{"compound": "GaAlSbAs", "space_group": "Pc", "system": "2 + 2 superlattice", "method": "PET-OMAD-S (machine-learned potential)", "bulk modulus K [GPa]": 56}
{"compound": "hexagonal WMoNi6", "space_group": "P-6m2", "method": "MACE-MPA-0 (machine-learned potential)", "bulk modulus K [GPa]": 210}
{"compound": "orthorhombic WSiGe", "space_group": "Cmme", "system": "2/2 superlattice", "method": "PET-MAD-S 1.6 (machine-learned potential)", "bulk modulus K [GPa]": 189}
{"compound": "orthorhombic PdPtGeSi", "space_group": "Pmn2_1", "system": "2/2 superlattice", "method": "PET-OMAD-S (machine-learned potential)", "bulk modulus K [GPa]": 159}